First-principles data

We ran r2SCAN+rVV10 on yttrium sesquichloride (C2/m) and found that its minimum Y–Cl interatomic distance is 2.69 angstrom.